Cu6AgGa6 in Immm, No. 71 by r2SCAN meta-GGA → crystal density 8.26 g/cm³, energy relative to competing phases 45 meV per atom, cohesive energy (E_coh) 3.39 eV/atom, electronic DOS g(EF) 0.28 per eV per atom
LiScSi2 in Pnma, No. 62 by r2SCAN meta-GGA → crystal density 2.68 g/cm³, energy relative to competing phases 57 meV per atom, cohesive energy (E_coh) 4.22 eV/atom, electronic DOS g(EF) 0.45 per eV per atom
Sc6As5Se in C2/m, No. 12 by r2SCAN meta-GGA → crystal density 4.89 g/cm³, energy relative to competing phases -4 meV per atom, cohesive energy (E_coh) 5.09 eV/atom, electronic DOS g(EF) 0.19 per eV per atom
TaNi5Cu2 in I4/mmm by r2SCAN meta-GGA → crystal density 10.89 g/cm³, energy relative to competing phases 22 meV per atom, cohesive energy (E_coh) 5.02 eV/atom, electronic DOS g(EF) 0.49 per eV per atom
BeHgSi2As4 in I-4, No. 82 by r2SCAN meta-GGA → crystal density 5.49 g/cm³, energy relative to competing phases 57 meV per atom, cohesive energy (E_coh) 3.27 eV/atom
CoOs in Pmma by r2SCAN meta-GGA → crystal density 16.86 g/cm³, energy relative to competing phases 190 meV per atom, cohesive energy (E_coh) 6.23 eV/atom, electronic DOS g(EF) 0.76 per eV per atom
ordered Hg0.8Zn0.2S in R3m, No. 160 by r2SCAN meta-GGA → crystal density 6.92 g/cm³, energy relative to competing phases 50 meV per atom, cohesive energy (E_coh) 2.15 eV/atom
TlBiTe2 in R-3m, No. 166 by r2SCAN meta-GGA → crystal density 7.78 g/cm³, energy relative to competing phases -40 meV per atom, cohesive energy (E_coh) 2.58 eV/atom [measured: density 8.06 g/cm³ (rhombohedral, experimental density)]
Mn2SiO4 in Pnma, No. 62 by r2SCAN meta-GGA → crystal density 4.17 g/cm³, energy relative to competing phases -12 meV per atom, cohesive energy (E_coh) 5.63 eV/atom [measured: density 4.1 g/cm³ (tephroite, mineral specific gravity)]
CsCl-type TaW by r2SCAN meta-GGA → crystal density 18.03 g/cm³, cohesive energy (E_coh) 8.06 eV/atom, electronic DOS g(EF) 0.783 per eV per atom
CaCu2O4 in I41/a, No. 88 by r2SCAN meta-GGA → crystal density 5.02 g/cm³, energy relative to competing phases -76 meV per atom, cohesive energy (E_coh) 4.54 eV/atom
LiSc4Se5S in C2/m, No. 12 by r2SCAN meta-GGA → crystal density 4.32 g/cm³, energy relative to competing phases 26 meV per atom, cohesive energy (E_coh) 4.96 eV/atom, electronic DOS g(EF) 0.31 per eV per atom
SrZn5 in P6/mmm, No. 191 by r2SCAN meta-GGA → crystal density 6.31 g/cm³, energy relative to competing phases 27 meV per atom, cohesive energy (E_coh) 1.76 eV/atom, electronic DOS g(EF) 0.33 per eV per atom
Na3V4O12 in P1 by r2SCAN meta-GGA → crystal density 3.23 g/cm³, energy relative to competing phases 99 meV per atom, cohesive energy (E_coh) 5.29 eV/atom, electronic DOS g(EF) 0.12 per eV per atom
ordered Hf0.5Zr0.5N in R-3m, No. 166 by r2SCAN meta-GGA → crystal density 10.48 g/cm³, energy relative to competing phases 50 meV per atom, electronic DOS g(EF) 0.31 per eV per atom
TaSe4 in P4/mcc, No. 124 by r2SCAN+rVV10 → crystal density 7.37 g/cm³, energy relative to competing phases 41 meV per atom, cohesive energy (E_coh) 4.40 eV/atom, electronic DOS g(EF) 0.23 per eV per atom